DFT results

* Pt<sub>2</sub>Cu<sub>5</sub>Al (Pbam, no. 55): r²SCAN number of electrons in occupied 5d states per Pt atom 9.2, centre of gravity of the occupied Pt 5d states with respect to the Fermi energy -3.84 eV, number of electrons in occupied 3d states per Cu atom 9.8, centre of gravity of the occupied Cu 3d states with respect to the Fermi energy -2.97 eV, number of electrons in occupied 3p states per Al atom 2.4, centre of gravity of the occupied Al 3p states with respect to the Fermi energy -4.77 eV